HSE06 run on monoclinic GaTe in C2/m, Ga monovacancy, site 4i at 0.26 0 0.7 (remark: further charges may be stable) finished: transition level above valence band (-1/-2) = 1.37 eV, transition level below conduction band (-1/-2) = 0.31 eV, transition level above valence band (-2/-3) = 1.37 eV, transition level below conduction band (-2/-3) = 0.31 eV
r²SCAN run on α-quartz SiO2 in P3221, C on Si's site next to interstitial Cu (remark: C_Si–Cu_i can rearrange into a lower defect) finished: transition level above valence band (+2/+1) = 1.15 eV, transition level above valence band (+1/0) = 3.64 eV
DD-RSH-CAM run on Sb2O3 in Pccn, O vacancy, site 4c at 0.25 0.25 0.52 finished: transition level above valence band (+2/0) = 2.50 eV, transition level below conduction band (+2/0) = 1.35 eV
HSE06 run on InP, O atom occupying a P lattice site (remark: at or just beyond a band edge in HSE06) finished: transition level above valence band (0/-1) = 1.43 eV, transition level below conduction band (0/-1) = -0.08 eV
HSE06 run on 1T-ZrS₂ in P3̄m1, P atom occupying a S lattice site (remark: further charges may be stable) finished: transition level above valence band (+3/-1) = 1.07 eV, transition level below conduction band (+3/-1) = 0.61 eV
r2SCAN with HSE06 band edges run on YBO₂Se in Cmc2₁, H interstitial defect finished: transition level above valence band (+1/-1) = 1.21 eV, transition level below conduction band (+1/-1) = 2.07 eV
r2SCAN with HSE06 band edges run on Cu₂HgSiSe₂S₂ in Fmm2, vanadium atom occupying a Cu lattice site (remark: further charges may be stable) finished: transition level above valence band (+2/+1) = 0.61 eV, transition level below conduction band (+2/+1) = 0.71 eV
r2SCAN with HSE06 band edges run on Ca₃(PO₄)₂ in R3̄m, Cl atom occupying an O lattice site, site 18h at 0.16 0.84 0.57 finished: transition level above valence band (+1/-1) = 4.85 eV, transition level below conduction band (+1/-1) = 2.63 eV
r2SCAN with HSE06 band edges run on Cd₂B₂O₅ in P1̄, B monovacancy, site 2i at 0.32 0.87 0.18 finished: transition level above valence band (-1/-2) = 3.20 eV, transition level below conduction band (-1/-2) = 1.15 eV, transition level above valence band (-2/-3) = 3.52 eV, transition level below conduction band (-2/-3) = 0.84 eV
HSE06 run on Y₅ScN₆ in C2/m, Zr atom occupying a Sc lattice site finished: transition level above valence band (+1/0) = 1.07 eV, transition level below conduction band (+1/0) = 0.00 eV
r2SCAN with HSE06 band edges run on pyrochlore Tm₂Ti₂O₇, Mn atom occupying a Ti lattice site (remark: further charges may be stable; Its formation energy is below zero at every Fermi level, so either the crystal takes up this defect in bulk, or a competing phase that would limit it isn't listed; 4f levels left out) finished: transition level above valence band (+3/0) = 0.64 eV, transition level below conduction band (+3/0) = 3.77 eV, transition level above valence band (0/-1) = 3.04 eV, transition level below conduction band (0/-1) = 1.37 eV, transition level above valence band (-1/-2) = 3.28 eV, transition level below conduction band (-1/-2) = 1.13 eV
DD-RSH-CAM run on Sr₂ZnWO₆ in P2₁/c, antisite Zn on the Sr sublattice (remark: The perfect crystal gains by a distortion that a defect or a carrier set off in another calculation, so it is probably unstable at 0 K, and these numbers are for the undistorted form) finished: transition level above valence band (+2/0) = 1.60 eV, transition level below conduction band (+2/0) = 4.24 eV
r2SCAN+rVV10 with HSE06 band edges run on Hg₂GeO₄ in Fddd, O monovacancy (remark: further charges may be stable) finished: transition level above valence band (+2/0) = 1.50 eV, transition level below conduction band (+2/0) = 0.79 eV
r2SCAN with HSE06 band edges run on CuHg₂GaS₄ in I4̄, Si atom occupying a Ga lattice site finished: transition level above valence band (+1/0) = 0.97 eV, transition level below conduction band (+1/0) = 0.00 eV
PBE0 run on α-Al2O3 in R-3c, Ga on Al's site next to interstitial H (remark: some electrons of Ga_Al–H_i(-2) may be the host's own; Ga_Al–H_i(-3) has rearranged away from the named sites; some electrons of Ga_Al–H_i(-3) may be the host's own) finished: transition level above valence band (-2/-3) = 8.33 eV
r2SCAN with HSE06 band edges run on Ca₂NF in Fd3̄m, Mn atom occupying a Ca lattice site finished: transition level above valence band (0/-1) = 1.83 eV, transition level below conduction band (0/-1) = 1.17 eV, transition level above valence band (-1/-2) = 2.45 eV, transition level below conduction band (-1/-2) = 0.54 eV, transition level above valence band (-2/-3) = 2.92 eV, transition level below conduction band (-2/-3) = 0.07 eV
HSE06 run on cubic In₂O₃, Ga atom occupying an In lattice site complexed with a N atom occupying an O lattice site finished: transition level above valence band (0/-1) = 2.05 eV, transition level below conduction band (0/-1) = 0.55 eV
r2SCAN with HSE06 band edges run on InGaO3 in R-3, Si on Ga's site finished: transition level above valence band (+1/0) = 3.40 eV, transition level below conduction band (+1/0) = 0.02 eV
r2SCAN with HSE06 band edges run on Sr₂ZnS₃ in Pnma, Li atom occupying a Sr lattice site, site 4c at 0.24 0.25 0.96 (remark: further charges may be stable) finished: transition level above valence band (+1/0) = 0.47 eV, transition level below conduction band (+1/0) = 2.91 eV, transition level above valence band (0/-1) = 0.53 eV, transition level below conduction band (0/-1) = 2.85 eV
DD-RSH-CAM run on hexagonal La2O3 in P-3m1, O vacancy, site 2d at 1/3 2/3 0.65 (remark: further charges may be stable) finished: transition level above valence band (+2/+1) = 4.54 eV, transition level below conduction band (+2/+1) = 1.76 eV, transition level above valence band (+1/0) = 5.12 eV, transition level below conduction band (+1/0) = 1.17 eV
r2SCAN with HSE06 band edges run on orthorhombic Ta₃N₅, F atom occupying a N lattice site, site 8f at 0 0.05 0.12 (remark: further charges may be stable) finished: transition level above valence band (+2/+1) = 2.22 eV, transition level below conduction band (+2/+1) = 0.01 eV, transition level above valence band (+1/0) = 2.23 eV, transition level below conduction band (+1/0) = 0.00 eV
r2SCAN+rVV10 with HSE06 band edges run on 3R-MoSeS in R3m, Cr atom occupying a Mo lattice site finished: transition level above valence band (0/-1) = 0.81 eV, transition level below conduction band (0/-1) = 0.57 eV, transition level above valence band (-1/-2) = 1.30 eV, transition level below conduction band (-1/-2) = 0.08 eV
r2SCAN with HSE06 band edges run on Sc₂TeO₆ in P4₂/mnm, Te monovacancy finished: transition level above valence band (-1/-2) = 1.67 eV, transition level below conduction band (-1/-2) = 2.68 eV, transition level above valence band (-2/-4) = 2.21 eV, transition level below conduction band (-2/-4) = 2.14 eV, transition level above valence band (-4/-6) = 3.19 eV, transition level below conduction band (-4/-6) = 1.16 eV
r2SCAN with HSE06 band edges run on SrSiN₂ in P2₁/c, N monovacancy, site 4e at 0.29 0.09 0.92 finished: transition level above valence band (+3/+2) = 0.23 eV, transition level below conduction band (+3/+2) = 3.85 eV, transition level above valence band (+2/+1) = 0.55 eV, transition level below conduction band (+2/+1) = 3.53 eV, transition level above valence band (+1/0) = 3.09 eV, transition level below conduction band (+1/0) = 0.99 eV